Calculated properties

ordered Na₀.₂₅Li₁.₇₅O in P4̄3m, no. 215 by GGA-PBEsol → density 2.115 g/cm³, mean distance to the nearest neighbour 2.021 Å, lattice constant a 4.739 Å, mean distance from Na to its 4 nearest neighbours 2.150 Å, mean distance from Li to its 4 nearest neighbours 2.040 Å
Hf₄TiSnSi₂O₁₆ in P4̄m2, no. 115 by DFT-LDA → density 7.271 g/cm³, mean distance to the nearest neighbour 1.797 Å, lattice constant a 6.616 Å, lattice constant c 6.222 Å, mean distance from Sn to its 4 nearest neighbours 1.896 Å, mean distance from Ti to its 4 nearest neighbours 1.783 Å